formula & symmetry & theory & result \\
\hline
Fe3PdC & Pm-3m & optB86b-vdW+SOC & electronic density of states near the Fermi level (within about 0.2 eV) 1.181 states/eV per atom; largest local spin magnetic moment μ$_{spin}$ 2.283 Bohr magnetons; magnitude of the largest atomic orbital magnetic moment 0.058 Bohr magnetons \\
C$_{2}$Mo$_{2}$V & R-3m, rhombohedral & PET-OMat-S (machine-learned potential) & mean atomic volume 11 Å3/atom \\